Computed values

- amorphous InZnO_x (In/Zn = 2/1), O atom (bonded to 3 In at 2.04 to 2.15 Å), quenched structure 3, no defects: r2SCAN (remark: such values missed their lab check; a learned potential made the glass) quadrupole coupling C_Q of ¹⁷O 2.74 MHz, field-gradient asymmetry η 0.79
- amorphous InGaO_x (In/Ga = 1/5), O atom (bonded to 1 In and 2 Ga; 2.66 Å from the defect) at interstitial H (charge -1; as H on metal; nearest metals Ga at 1.5 Å, In at 2.2 Å, Ga at 2.7 Å, Ga at 3.1 Å and Ga at 3.2 Å): r2SCAN (remark: such values missed their lab check; a learned potential made the glass; usually not the lowest form at this charge) quadrupole coupling C_Q of ¹⁷O 4.69 MHz, field-gradient asymmetry η 0.28
- amorphous In-Ga oxide (In:Ga = 2:1), O atom (bonded to 3 In and 1 Ga; to 2 In and 1 Ga without the defect; 3.46 Å from the defect) at an O vacancy (charge +2; the missing O was bonded to 4 In; nearest metals In at 2.3 Å, In at 2.4 Å, In at 2.5 Å, In at 2.8 Å and In at 3.0 Å): LAK on r²SCAN geometries (remark: such values missed their lab check; a learned potential made the glass; the sign means little, as η is near 1) quadrupole coupling C_Q of ¹⁷O 2.86 MHz
- amorphous In-Ga oxide (In:Ga = 3:1), O atom (neighbours Ga at 1.88 Å (which has 6 O), In at 2.20 Å (5 O), In at 2.25 Å (6 O), In at 2.26 Å (6 O); 2.52 Å from the defect) at interstitial H (charge -1; as H on metal; nearest metals In at 1.8 Å, In at 1.9 Å, In at 3.0 Å, In at 3.1 Å and In at 3.1 Å): r2SCAN (remark: such values missed their lab check; a learned potential made the glass; usually not the lowest form at this charge) quadrupole coupling C_Q of ¹⁷O -3.04 MHz, field-gradient asymmetry η 0.67
- amorphous Ga-Zn oxide (Ga:Zn = 1:1), O atom (bonded to 2 Ga and 1 Zn at 1.83 to 1.91 Å), defect-free, quenched sample 8: HSE06 on r²SCAN geometries (remark: such values missed their lab check; a learned potential made the glass) quadrupole coupling C_Q of ¹⁷O 4.58 MHz
- amorphous InZnO_x (In/Zn = 1/2), O atom (bonded to 2 In and 2 Zn at 1.96 to 2.34 Å), quenched structure 7, no defects: r2SCAN (remark: such values missed their lab check; a learned potential made the glass) quadrupole coupling C_Q of ¹⁷O -1.23 MHz, field-gradient asymmetry η 0.44
- amorphous In-Ga-Zn-O (In:Ga:Zn = 3:2:1), O atom (bonded to 2 In and 1 Ga; 2.70 Å from the defect) at interstitial H (charge -1; as H on metal; nearest metals In at 1.8 Å, In at 1.9 Å, In at 2.7 Å, In at 3.0 Å and Zn at 3.2 Å): r2SCAN (remark: such values missed their lab check; a learned potential made the glass; usually not the lowest form at this charge) quadrupole coupling C_Q of ¹⁷O 4.59 MHz, field-gradient asymmetry η 0.33
- amorphous InZnO_x (In/Zn = 1/3), O atom (bonded to 1 In and 2 Zn at 1.94 to 2.09 Å), quenched structure 7, no defects: r2SCAN (remark: such values missed their lab check; a learned potential made the glass) quadrupole coupling C_Q of ¹⁷O -4.71 MHz, field-gradient asymmetry η 0.57
- amorphous In-Ga-Zn-O (In:Ga:Zn = 2:3:1), O atom (bonded to 1 In and 2 Ga; 3.90 Å from the defect) at interstitial H (charge -1; as a hydroxyl; nearest metals Zn at 2.3 Å, Ga at 2.5 Å, In at 2.7 Å, In at 3.0 Å and Ga at 3.1 Å): r2SCAN (remark: such values missed their lab check; a learned potential made the glass; it may ionize in a larger cell; metals trap two of the electrons, and in HSE06 such forms are almost never as stable as charge +1; includes a lasting rearrangement of the glass) quadrupole coupling C_Q of ¹⁷O 2.85 MHz, field-gradient asymmetry η 0.86
- amorphous InGaO_x (In/Ga = 1/2), O atom (bonded to 3 Ga; 2.59 Å from the defect) at an O vacancy holding one H (charge -1; as H on metal; the missing O was bonded to 1 In and 2 Ga; nearest metals Ga at 1.6 Å, In at 1.7 Å, Ga at 2.1 Å, Ga at 3.2 Å and Ga at 3.8 Å): HSE06 on r²SCAN geometries (remark: such values missed their lab check; a learned potential made the glass; metals trap two of the electrons, and in HSE06 such forms are almost never as stable as charge +1) quadrupole coupling C_Q of ¹⁷O 5.47 MHz
- amorphous Ga2O3, O atom (bonded to 3 Ga; 2.77 Å from the defect) at interstitial H (charge +1; as a hydroxyl; nearest metals Ga at 2.3 Å, Ga at 2.6 Å, Ga at 2.7 Å, Ga at 2.7 Å and Ga at 2.9 Å): r2SCAN (remark: such values missed their lab check; a learned potential made the glass) quadrupole coupling C_Q of ¹⁷O 5.09 MHz, field-gradient asymmetry η 0.33
- amorphous GaZnO_x (Ga/Zn = 5/1), O atom (bonded to 3 Ga at 1.87 to 1.94 Å), quenched structure 8, no defects: HSE06 on r²SCAN geometries (remark: such values missed their lab check; a learned potential made the glass) quadrupole coupling C_Q of ¹⁷O 7.30 MHz
- amorphous GaZnO_x (Ga/Zn = 1/2), O atom (bonded to 1 Ga and 2 Zn; to 2 Ga and 2 Zn without the defect; 3.22 Å from the defect) at an O vacancy holding one H (charge -1; as H on metal; the missing O was bonded to 1 Ga and 2 Zn; nearest metals Zn at 1.3 Å, Zn at 2.0 Å, Ga at 2.7 Å, Ga at 3.2 Å and Ga at 3.4 Å): LAK on r²SCAN geometries (remark: such values missed their lab check; a learned potential made the glass; metals trap two of the electrons, and in HSE06 such forms are almost never as stable as charge +1; the sign means little, as η is near 1) quadrupole coupling C_Q of ¹⁷O -2.87 MHz
- amorphous In-Ga-Zn-O (In:Ga:Zn = 5:1:3), O atom (bonded to 4 In; 3.52 Å from the defect) at an O vacancy holding one H (charge -1; as H on metal; the missing O was bonded to 4 In; nearest metals In at 1.8 Å, In at 1.9 Å, In at 2.1 Å, In at 2.8 Å and Ga at 3.7 Å): HSE06 on r²SCAN geometries (remark: such values missed their lab check; a learned potential made the glass; it may ionize in a larger cell; metals trap two of the electrons, and in HSE06 such forms are almost never as stable as charge +1) quadrupole coupling C_Q of ¹⁷O -3.57 MHz
- amorphous In-Zn oxide (In:Zn = 5:1), O atom (bonded to 3 In at 2.06 to 2.13 Å), defect-free, quenched sample 7: HSE06 on r²SCAN geometries (remark: such values missed their lab check; a learned potential made the glass) quadrupole coupling C_Q of ¹⁷O 5.22 MHz
- amorphous In-Ga oxide (In:Ga = 1:1), O atom (bonded to 2 In and 1 Ga; 3.97 Å from the defect) at an O vacancy (charge +2; the missing O was bonded to 1 In and 2 Ga; nearest metals Ga at 1.8 Å, In at 1.9 Å, Ga at 2.9 Å, Ga at 3.2 Å and In at 3.7 Å): HSE06 on r²SCAN geometries (remark: such values missed their lab check; a learned potential made the glass) quadrupole coupling C_Q of ¹⁷O 4.73 MHz
- amorphous GaZnO_x (Ga/Zn = 1/5), O atom (bonded to 4 Zn; 2.88 Å from the defect) at interstitial H (charge -1; as H on metal; nearest metals Zn at 1.6 Å, Zn at 1.7 Å, Ga at 3.3 Å, Zn at 3.4 Å and Zn at 3.5 Å): LAK on r²SCAN geometries (remark: such values missed their lab check; a learned potential made the glass; usually not the lowest form at this charge; includes a lasting rearrangement of the glass) quadrupole coupling C_Q of ¹⁷O 2.11 MHz
- amorphous In-Ga-Zn-O (In:Ga:Zn = 2:1:3), O atom (bonded to 3 In and 1 Zn; 3.89 Å from the defect) at interstitial H (charge -1; as a hydroxyl; nearest metals Zn at 2.2 Å, In at 2.4 Å, In at 2.6 Å, Zn at 2.7 Å and Zn at 2.8 Å): r2SCAN (remark: such values missed their lab check; a learned potential made the glass; it may ionize in a larger cell; metals trap two of the electrons, and in HSE06 such forms are almost never as stable as charge +1) quadrupole coupling C_Q of ¹⁷O 2.34 MHz, field-gradient asymmetry η 0.24
- amorphous In2O3, O atom (bonded to 4 In; 3.02 Å from the defect) at interstitial H (charge -1; as a hydroxyl; nearest metals In at 2.3 Å, In at 2.7 Å, In at 2.7 Å, In at 2.8 Å and In at 3.1 Å): HSE06 on r²SCAN geometries (remark: such values missed their lab check; a learned potential made the glass; it may ionize in a larger cell; metals trap two of the electrons, and in HSE06 such forms are almost never as stable as charge +1; includes a lasting rearrangement of the glass) quadrupole coupling C_Q of ¹⁷O 1.92 MHz
- amorphous In-Ga-Zn-O (In:Ga:Zn = 4:2:3), O atom (bonded to 2 In, 1 Ga and 1 Zn; 3.13 Å from the defect) at an O vacancy holding one H (charge -1; as H on metal; the missing O was bonded to 1 In, 1 Ga and 1 Zn; nearest metals Ga at 1.8 Å, Zn at 2.5 Å, In at 2.6 Å, Zn at 3.0 Å and In at 3.5 Å): r2SCAN (remark: such values missed their lab check; a learned potential made the glass; it may ionize in a larger cell; metals trap two of the electrons, and in HSE06 such forms are almost never as stable as charge +1) quadrupole coupling C_Q of ¹⁷O -2.54 MHz, field-gradient asymmetry η 0.80
- amorphous In-Ga-Zn-O (In:Ga:Zn = 5:1:6), O atom (bonded to 2 In and 2 Zn; 2.83 Å from the defect) at interstitial H (charge -1; as H on metal; nearest metals Zn at 1.7 Å, Zn at 1.8 Å, Zn at 2.9 Å, Zn at 2.9 Å and In at 3.1 Å): r2SCAN (remark: such values missed their lab check; a learned potential made the glass; usually not the lowest form at this charge) quadrupole coupling C_Q of ¹⁷O -3.71 MHz, field-gradient asymmetry η 0.41
- amorphous In-Ga-Zn-O (In:Ga:Zn = 1:3:6), O atom (bonded to 2 Ga and 1 Zn; 3.76 Å from the defect) at interstitial H (charge -1; as a hydroxyl; nearest metals Zn at 2.4 Å, Ga at 2.4 Å, Zn at 2.5 Å, Zn at 2.6 Å and Ga at 2.6 Å): LAK on r²SCAN geometries (remark: such values missed their lab check; a learned potential made the glass; metals trap two of the electrons, and in HSE06 such forms are almost never as stable as charge +1; includes a lasting rearrangement of the glass) quadrupole coupling C_Q of ¹⁷O 5.63 MHz
- amorphous In-Ga-Zn-O (In:Ga:Zn = 3:1:1), O atom (bonded to 2 In and 1 Ga; 2.55 Å from the defect) at an O vacancy holding two H (charge 0; as two H on metals; the missing O was bonded to 3 In and 1 Zn; nearest metals In at 2.1 Å, In at 2.1 Å, Zn at 2.3 Å, In at 2.5 Å and Zn at 2.9 Å): HSE06 on r²SCAN geometries (remark: such values missed their lab check; a learned potential made the glass) quadrupole coupling C_Q of ¹⁷O 5.26 MHz
- amorphous In-Ga-Zn-O (In:Ga:Zn = 3:1:2), O atom (bonded to 2 In, 1 Ga and 1 Zn; 3.94 Å from the defect) at an O vacancy (charge 0; the missing O was bonded to 3 In; nearest metals In at 1.9 Å, In at 1.9 Å, In at 2.3 Å, Zn at 3.5 Å and Zn at 3.5 Å): HSE06 on r²SCAN geometries (remark: such values missed their lab check; a learned potential made the glass; the sign means little, as η is near 1) quadrupole coupling C_Q of ¹⁷O 4.26 MHz
- amorphous In-Ga-Zn-O (In:Ga:Zn = 1:4:1), O atom (bonded to 2 Ga and 1 Zn; 3.98 Å from the defect) at interstitial H (charge -1; as a hydroxyl; nearest metals Zn at 2.3 Å, Ga at 2.3 Å, In at 2.5 Å, Ga at 2.8 Å and Ga at 3.0 Å): r2SCAN (remark: such values missed their lab check; a learned potential made the glass; metals trap two of the electrons, and in HSE06 such forms are almost never as stable as charge +1) quadrupole coupling C_Q of ¹⁷O 4.23 MHz, field-gradient asymmetry η 0.28
- amorphous InGaZnO4 (cooled at 3 K/ps), O atom (bonded to 2 In and 1 Ga; to 2 In, 1 Ga and 1 Zn without the defect; 3.45 Å from the defect) at interstitial H (charge +1; as a hydroxyl; nearest metals Zn at 2.3 Å, Zn at 2.4 Å, Zn at 2.5 Å, Ga at 2.6 Å and In at 2.9 Å): HSE06 on r²SCAN geometries (remark: such values missed their lab check; a learned potential made the glass; includes a lasting rearrangement of the glass) quadrupole coupling C_Q of ¹⁷O -4.81 MHz
- amorphous InZnO_x (In/Zn = 1/5), O atom (bonded to 1 In and 3 Zn; 3.74 Å from the defect) at an O vacancy holding one H (charge -1; as H on metal; the missing O was bonded to 1 In and 3 Zn; nearest metals Zn at 1.7 Å, Zn at 1.9 Å, In at 2.1 Å, Zn at 2.6 Å and Zn at 2.9 Å): HSE06 on r²SCAN geometries (remark: such values missed their lab check; a learned potential made the glass; it may ionize in a larger cell; metals trap two of the electrons, and in HSE06 such forms are almost never as stable as charge +1) quadrupole coupling C_Q of ¹⁷O 2.14 MHz
- amorphous In-Ga-Zn oxide (In:Ga:Zn = 2:1:2), O atom (bonded to 3 In; 3.01 Å from the defect) at interstitial H (charge -1; as H on metal; nearest metals Zn at 1.6 Å, Ga at 1.8 Å, In at 2.8 Å, In at 3.1 Å and In at 3.3 Å): LAK on r²SCAN geometries (remark: such values missed their lab check; a learned potential made the glass; usually not the lowest form at this charge) quadrupole coupling C_Q of ¹⁷O 3.67 MHz
- amorphous GaZnO_x (Ga/Zn = 2/1), O atom (bonded to 3 Ga; 4.00 Å from the defect) at interstitial H (charge -1; as a hydroxyl; nearest metals Ga at 2.4 Å, Ga at 2.4 Å, Ga at 2.7 Å, Zn at 2.8 Å and Ga at 3.1 Å): LAK on r²SCAN geometries (remark: such values missed their lab check; a learned potential made the glass; metals trap two of the electrons; includes a lasting rearrangement of the glass) quadrupole coupling C_Q of ¹⁷O 5.54 MHz
- amorphous InZnO_x (In/Zn = 1/1), O atom (bonded to 2 In and 1 Zn; to 3 In and 1 Zn without the defect; 2.92 Å from the defect) at an O vacancy holding two H (charge +2; as one H on metal and a hydroxyl; the missing O was bonded to 3 In; nearest metals In at 1.9 Å, In at 2.3 Å, In at 2.7 Å, Zn at 3.3 Å and Zn at 3.4 Å): LAK on r²SCAN geometries (remark: such values missed their lab check; a learned potential made the glass; includes a lasting rearrangement of the glass) quadrupole coupling C_Q of ¹⁷O 4.90 MHz
- amorphous In-Ga-Zn-O (In:Ga:Zn = 2:1:1), O atom (bonded to 1 In, 1 Ga and 2 Zn; 3.04 Å from the defect) at an O vacancy (charge 0; the missing O was bonded to 3 In and 1 Zn; nearest metals In at 1.8 Å, Zn at 2.1 Å, In at 2.3 Å, In at 2.3 Å and Ga at 3.3 Å): r2SCAN (remark: such values missed their lab check; a learned potential made the glass) quadrupole coupling C_Q of ¹⁷O 4.44 MHz, field-gradient asymmetry η 0.44
- amorphous In-Ga-Zn-O (In:Ga:Zn = 10:1:1), O atom (bonded to 2 In and 1 Ga; 3.06 Å from the defect) at an O vacancy holding two H (charge 0; as two H on metals; the missing O was bonded to 3 In and 1 Ga; nearest metals Ga at 1.8 Å, In at 2.3 Å, In at 2.4 Å, In at 2.5 Å and In at 3.6 Å): LAK on r²SCAN geometries (remark: such values missed their lab check; a learned potential made the glass; includes a lasting rearrangement of the glass) quadrupole coupling C_Q of ¹⁷O 4.15 MHz